Calculated properties

[HISS] monoclinic Co3IrPt8 in C2/m, monoclinic: magnetic moment = 0.80 μB/atom
[DFT (LDA)] MoCuAl2 in P4/mmm: magnetic moment = 0.00 μB/atom
[DFT (LDA)] tetragonal CoNiAl2 in P4/mmm, tetragonal, constrained to the CoNiZn2 lattice: magnetic moment = 0.00 μB/atom
[DFT-PBEsol] orthorhombic Zr5Cr in Cmmm, orthorhombic (remark: doubtful: it relaxed to a cell whose proportions differ from the given one's by over 8%): magnetic moment = 0.06 μB/atom
[DFT-PBEsol] orthorhombic V2Al3Zn3 in C222, orthorhombic: magnetic moment = 0.04 μB/atom
[optB86b-vdW+U] rhombohedral AgErS2 in R-3m, rhombohedral: magnetic moment = 0.75 μB/atom
[PBEsol+SOC] rhombohedral LaFeO3, (0001) biaxial strain, ε∥ = +2.4%, ε⊥ = 0: magnetic moment = 0.79 μB/atom [experiment: unstrained LaFeO3 (orthorhombic perovskite, Pnma): saturation moment per atom = 0.0088 μB (single crystal, in a saturating field, weak ferromagnetic moment of canted antiferromagnet)]
[DFT (r2SCAN)] spinel MgV2O4 in Fd-3m, cubic, under uniaxial strain of -1.6% in the [001] direction (remark: not the ground state): magnetic moment = 0.57 μB/atom
[hybrid DFT (HSE06)] VCrPt4 in Pmmm, -1.5% uniaxial strain along [010] (remark: doubtful: the cells may be in different spin or electronic states, so their differences needn't come from the stated change): magnetic moment = 0.74 μB/atom
[DFT (r2SCAN)] tetragonal BaNi2Sn2O7 in I4/mmm, tetragonal (remark: not the ground state): magnetic moment = 0.33 μB/atom
[r²SCAN+rVV10] monoclinic BaMnSO in P2_1/m, monoclinic, under biaxial strain of +1% in the (010) plane: magnetic moment = 0.00 μB/atom
[DFT-PBEsol] YbCo2 in Fd-3m, +1% biaxial strain in the (001) plane: magnetic moment = 0.89 μB/atom
[PBEsol+SOC] rhombohedral VCrO2 in R-3m, rhombohedral, constrained to the VMoO2 lattice: magnetic moment = 0.75 μB/atom
[DFT (LDA)] MnPd2In in Fm-3m: magnetic moment = 0.99 μB/atom
[LAK] tetragonal VZrCrRu in P4mm, tetragonal (remark: doubtful): magnetic moment = 0.17 μB/atom
[hybrid DFT (HSE06)] cubic CrPdFe4 in F-43m, cubic: magnetic moment = 2.72 μB/atom
[HISS] hexagonal Mn2Ge in P6_3/mmc, hexagonal, under +3% shear between [0001] and [11-20]: magnetic moment = 2.96 μB/atom
[DFT (r2SCAN)] cubic TaCo in Pm-3m, cubic, constrained to the VCo lattice: magnetic moment = 0.88 μB/atom
[DFT (LDA)] trigonal HfVS2Te2 in P-3m1, trigonal, constrained to the HfSnS2Te2 lattice: magnetic moment = 0.20 μB/atom
[hybrid DFT (HSE06)] tetragonal FeRhSi2 in P4/mmm, tetragonal, constrained to the FeCoSi2 lattice: magnetic moment = 0.30 μB/atom
[PBEsol+SOC] NbW4TiC6 in P-6m2: magnetic moment = 0.04 μB/atom
[PBEsol+SOC] tetragonal Fe2Ni3Pd in P4/mmm, tetragonal: magnetic moment = 1.22 μB/atom
[hybrid DFT (HSE06)] rhombohedral MnCr2SnO6 in R3, rhombohedral: magnetic moment = 0.10 μB/atom
[DFT-PBEsol] delafossite CuScO2 in R-3m, rhombohedral: magnetic moment = 0.28 μB/atom